HfZr2TiO8 (space group I-42m), -1% biaxial strain in the (001) plane by HSEsol → theoretical min. direct gap 5.422 eV
cubic CuRh2V (space group Fm-3m) by r2SCAN+SOC → cell volume per atom 13 A^3/atom
monoclinic AlAs3B3Sb (space group Pm) by PBEsol → B0 106 GPa
cubic Ir3Ni (space group Pm-3m) by r2SCAN (remark: doubtful) → near-Fermi-level density of states (DOS, window half-width ≈ 0.2 eV) 0.886 states/eV per atom
zincblende MgSe (space group F-43m), 1 GPa by AM05 → theoretical min. direct gap 2.725 eV [observed: MgSe (zinc blende, F-43m) at ambient pressure: band gap = 4.05 eV (300 K)]
BaPd2Zn2 (space group Fmmm) by PBEsol → theoretical E_gap 0.0 eV
monoclinic K2Pd2PtTe4 (space group C2/m) by r2SCAN → cell volume per atom 31 A^3/atom
ScCu4Al (space group F-43m) by r2SCAN → near-Fermi-level density of states (DOS, window half-width ≈ 0.2 eV) 0.146 states/eV per atom, polarization-averaged intraband plasma energy 1.772 eV, ρ0λ averaged over transport directions 71.80 10⁻¹⁶ Ω m²
tetragonal HfO4Sn (space group I4_1/amd) by HSE06 → theoretical min. direct gap 4.274 eV
trigonal CSiSn (space group P-3m1), +3% uniaxial deformation along [1-100] by HSE06 → cell volume per atom 18 A^3/atom
ScIn3AlN5 (space group R3m), +2% uniaxial strain along [1-100] by SevenNet-l3i5 (machine-learned potential) → cell volume per atom 15 A^3/atom
NiAuIn2 (space group P-3m1) by HSE06 → C13 65.49 GPa, C33 185.2 GPa, C44 35.52 GPa, ν_VRH 0.381, polycrystalline P-wave velocity 3.501 km s⁻¹, transverse sound velocity vt of the polycrystalline aggregate 1.536 km s⁻¹
tetragonal Cu4Ir3Pt (space group P4/mmm) by MS1 (remark: doubtful: it includes the strain energy of another functional's geometry) → formation energy 0.2 eV per atom
hexagonal Cd5Pt (space group P-62m) by PET-OMat-S (machine-learned potential) → formation energy -0.1 eV per atom
tetragonal Cl2Fe2OS2Sr2 (space group I4/mmm), +1% uniaxial deformation along [001] by r2SCAN → near-Fermi-level density of states (DOS, window half-width ≈ 0.2 eV) 0.318 states/eV per atom, spin polarization near the Fermi level -99.90 %, maximum site-projected spin moment 3.503 Bohr magnetons, strain-induced change in total energy 0.516 meV per atom, uniaxial tensile stress (negative in compression) 0.842 GPa
cubic SiTa (space group P2_13) by PBEsol → B0 206 GPa
tetragonal AlGaN4Sc2 (space group P4/mmm), +2.4% (001) biaxial strain, out-of-plane dimension fixed by HSE06 → theoretical min. direct gap 1.715 eV, strain-induced change in total energy 17.91 meV per atom, ⟨σ∥⟩ (tension positive) 11.11 GPa
MgCdSn2P4 (space group I-4) by SCAN → directional harmonic mean hole mass ⟨1/mh*⟩⁻¹ 0.247 m_0
tetragonal AgIn2LaMg3 (space group P-4m2) by PET-OMAD-S (machine-learned potential) → isotropic shear modulus μ (Hill approximation) 28.41 GPa, VRH Young's modulus 71.47 GPa, maximum zone-centre vibrational frequency of the computational cell 235.1 cm⁻¹, energy of mixing ΔE_mix (reference states: LaAgIn5 and LaAgMg5, both in space group P4/mmm) -95.72 meV per atom, ν_VRH 0.258, polycrystalline P-wave velocity 4.034 km s⁻¹
orthorhombic Mg3STe3Zn (space group Pmm2) by SevenNet-0 (machine-learned potential) → transverse sound velocity vt of the polycrystalline aggregate 1.920 km s⁻¹, Debye temperature derived from elastic moduli 206.8 K
TaAgGa (space group P4/nmm), on the lattice of VAgGa by vdW-DF2 → near-Fermi-level density of states (DOS, window half-width ≈ 0.2 eV) 0.594 states/eV per atom
trigonal Be3HgS2Te2 (space group P3m1) by r2SCAN+SOC → cell volume per atom 23 A^3/atom
tetragonal BaGaSiZn2 (space group I4mm) by r2SCAN → cell volume per atom 21 A^3/atom
CoRh2Pt (space group I-4m2) by HSE06 → magnetic moment 1.0 Bohr magnetons per atom
YMnRuP2 (space group I-4m2) by HSE06 → near-Fermi-level density of states (DOS, window half-width ≈ 0.4 eV) 0.339 states/eV per atom, maximum zone-centre vibrational frequency of the computational cell 469.0 cm⁻¹
triclinic Br5ClIn2Tl2 (space group P1) by PBEsol → static dielectric constant 15
tetragonal Co8Pd (space group I4/mmm), +2% equibiaxial strain in (001) by optB88-vdW → magnetic moment 1.5 Bohr magnetons per atom
monoclinic CGeSi8Sn2 (space group Cm) by PBEsol → polycrystalline P-wave velocity 6.507 km s⁻¹, transverse sound velocity vt of the polycrystalline aggregate 3.766 km s⁻¹, Debye temperature derived from elastic moduli 454.9 K
Mg2BeTe3 (space group Cc) by r2SCAN+D3(BJ)-ATM → formation energy -0.8 eV per atom
Y2GeC (space group R-3m), on the lattice of Y2SnC by HSE06 → near-Fermi-level density of states (DOS, window half-width ≈ 0.2 eV) 0.202 states/eV per atom, Fermi velocity averaged over the Fermi surface 8.343 10⁵ m/s
orthorhombic AgBiF2S (space group Cmcm) by HSE06 → unit-cell edge length a 3.854 Å, unit cell dimension b 14.54 Å, c 7.235 Å, ρ_calc 6.335 g/cm^3, average nearest-neighbor distance 2.339 Å, average bond length from S to its 2 closest atoms 2.355 Å
GeSi5N8 (space group F-43m), +1.6% uniaxial strain along [111] by RS-DDH → theoretical min. direct gap 5.056 eV